Computed values

Crystal & Functional & Remark & Ru_Mo–V_Mo pair migration barrier [eV] \\
\hline
diffusion of Ru in bulk bcc Mo & DFT-PBEsol & the same calculation in r2SCAN missed its lab check & 1.13 \\